compound, case, method, remark, result
hydroxylated monoclinic HfO2(001) surface (7.6 bridging OH/nm²), "O atom (bonded to C; accepting an H bond from O) of intact adsorbed CO2, coverage = 0.95/nm2", r²SCAN ΔSCF on r²SCAN+rVV10 geometries, not checked against measurements; a bond of the surface opens, core-level O 1s binding-energy shift (relative to O bonded to C in gaseous CO2) -5.15 eV; initial-state part of the O 1s shift (relative to O bonded to C in gaseous CO2) -2.89 eV; final-state (screening) part of the O 1s shift (relative to O bonded to C in gaseous CO2) -2.26 eV
AlN, "Ca–B defect pair (Ca_Al–B_Al), charge +1, C1 symmetry, local vibrational mode: the highest of 2, mainly a stretch of N-B", RPBE at r²SCAN's lattice, -, harmonic wavenumber 1115 cm-1